First-principles data

At the PBE+D3(BJ) level, W2SSe3 [P-3m1] (P-3m1 order with 5% unlike pairs) shows an energy relative to the P-3m1 order with 20% unlike pairs of 0.141 meV/atom.